1. the reaction Cu(cyclo[CCHCHCHCH])* → Cu* + cyclo[CCHCHCHCH]* on Cu(111): optB88-vdW//rev-vdW-DF2 (remark: this method puts whole depositions too far uphill; an adsorbate's ring lies on the surface, and has nearly left its metal) reaction energy at infinite separation of the adsorbed species 0.59 eV
2. gas-phase protolysis MnCp2 + CH3SH → Mn(CH3S)Cp + CpH: PBE0-D3(BJ)//ωB97X-D3(BJ) (remark: the same calculation in ωB97M-V missed its lab check on transition metals' reaction enthalpies; a ground state's spin is unsure) enthalpy of reaction at 298 K 16.5 kJ mol⁻¹
3. 3C-SiC, Li(C), defect charge +1, spin moment 2 μ_B, off-center Li in a vacancy-interstitial-like configuration: r2SCAN + T-matrix (remark: not checked against measurements; the defect's scattering is probably a little low; a charged defect's resonance can depend on the cell's size; leaves out scattering by the defect's spin or reorientation; rough, as a distortion around the defect is nearly unstable) lowest phonon scattering resonance frequency (sharp or broad) from phase-shift analysis 2.6 THz
4. O diffusion along the coherent interface of Cu(111) with two sheets of h-BN, 1:1 heterointerface supercell, azimuthal angle 0°, misfit strain of 0.7% and 0.7% accommodated in BN: rev-vdW-DF2 (remark: the same calculation in r2SCAN missed its lab check; an idealized interface) barrier to interstitial diffusion of O along [-101] 0.60 eV, barrier to interstitial diffusion of O along [1-21] 0.60 eV
5. amorphous InGaZnO_x (In/Ga/Zn molar ratio 3/1/1), Ga atom (with a share of the trapped electrons; neighbours O at 1.84, 1.87 and 1.88 Å; nearest metal In at 2.60 Å; 2.95 Å from the defect) at an O vacancy holding one H (charge -1; as H on metal; the missing O was bonded to 3 In and 1 Zn; nearest metals In at 2.0 Å, Zn at 2.2 Å, In at 2.3 Å, In at 2.3 Å and Ga at 3.0 Å): LAK ΔSCF on r2SCAN geometries (remark: not checked against measurements; a learned potential made the glass; it may ionize in a larger cell; metals trap two of the electrons, and in HSE06 such forms are almost never as stable as charge +1; includes a lasting rearrangement of the glass; without the cell's charged background, about 0.2 eV higher per unit of positive charge) XPS chemical shift ΔE_b of the Ga 2p level relative to its mean in the defect-free film -0.96 eV
6. Ti–O bond cleavage in Ti(OH)3-OTi(OH)3 (a cluster model of TiO2) by HF together with H3O⁺ in aqueous solution, explicit solvation by 3 extra waters, 1 molar etchant in preassociated form, bond from metal to entering group formed first: r2SCAN-D4/SMD//B3LYP-D4 (remark: this method missed its lab check; rough, as its top isn't a saddle; the metal has fewer neighbors than in many solids, so may react far more easily than its film; the metal may hold too few waters; ωB97M-V's barriers on metals are below measured ones; forms with a further bridge, which can be much lower, were left out) maximum Gibbs energy rise from the reactants or any minimum to a later transition state at 25 °C 65.6 kJ mol⁻¹, log10(k_Eyring/s⁻¹) per bond at 25 °C with 1 mol/L pre-associated etchant 1.3
7. hexagonal Ti (#194), (0001) intrinsic stacking fault of type I2 with an F interstitial: DFT (r2SCAN) (remark: this method probably overstates the magnetism) d_min(F–X) at the minimum-energy site in the fault, X = any neighbouring atom 2.179 Å, d_NN(F) far from the fault 2.153 Å, relaxation volume Ω_rel in the bulk-like region distant from the fault 5.8 Å^3
8. Si-terminated bare CoSi2(111) surface (outermost trilayer Si-Co-Si), surface Si atom (bonded to 4 Co and 2 Si, and to Ti of the adsorbate; 1.4 Å below the adsorbate-free surface's top heavy atom) beside reacted TiI4 (split into I3Ti (on Co and Si) and I (on Co and Si)), surface coverage 0.91 nm⁻²: PBEsol ΔSCF on r2SCAN+rVV10 geometries (remark: its lab check passed, but had no case like this; other products may be lower) Si 2p3/2 BE (vs. E_F, one-point calibration to experiment) 99.82 eV, ΔE_B(Si 2p3/2) relative to the substrate line 0.24 eV
9. Ge(OH)3-GeH3 + F⁻ + NH4⁺ in water, Ge-Ge bond cleavage (cluster model of germanium), 3 additional explicit water molecules, 1 M preassociated etchant, associative pathway: B3LYP-D4/C-PCM (remark: this method missed its lab check; ωB97M-V's barriers for Ge and SiGe are far above those from measured etch rates) Gibbs free energy increase at 25 °C between the two points that define the ωB97M-V barrier 141.8 kJ mol⁻¹
10. amorphous InGaO_x (In/Ga = 1/5), O atom (bonded to 3 Ga; 3.92 Å from the defect) at interstitial H (charge -1; as a hydroxyl; nearest metals Ga at 2.5 Å, Ga at 2.6 Å, Ga at 2.8 Å, Ga at 3.0 Å and Ga at 3.2 Å): LAK on r2SCAN geometries (remark: such values missed their lab check; a learned potential made the glass; metals trap two of the electrons, and in HSE06 such forms are almost never as stable as charge +1; includes a lasting rearrangement of the glass) ¹⁷O C_Q 3.20 MHz
11. Al7BN8 (Cm), Ni on B's site, an ordered alloy: r2SCAN with HSE06 band edges (remark: a further charge may be stable; this method missed its lab check) maximum stable charge state, q_max 1 e, lowest charge state that is stable -2 e
12. amorphous In-Ga-Zn oxide (In:Ga:Zn = 2:1:1), O atom (bonded to 1 In, 1 Ga and 2 Zn; 3.71 Å from the defect) at interstitial H (charge -1; as a hydroxyl; nearest metals Ga at 2.2 Å, Zn at 2.3 Å, In at 2.4 Å, In at 3.0 Å and In at 3.0 Å): LAK on r2SCAN geometries (remark: such values missed their lab check; a learned potential made the glass; it may ionize in a larger cell; metals trap two of the electrons, and in HSE06 such forms are almost never as stable as charge +1) ¹⁷O C_Q 2.97 MHz